With r2SCAN+rVV10, we obtain for orthorhombic Ag$_{5}$Pt intermetallic (space group #65) (on the lattice of Rh5Pt) a mean density of states in a window of roughly ±0.2 eV centred on E$_{F}$ of 0.221 states/eV per atom.